Calculated properties

r2SCAN+rVV10 run on C₁₀H₈Cl₂CuN₂ [P1̄] finished: stiffness matrix element C45 = 3.1 GPa, stiffness matrix element C46 = 2.7 GPa, stiffness matrix element C56 = 0.7 GPa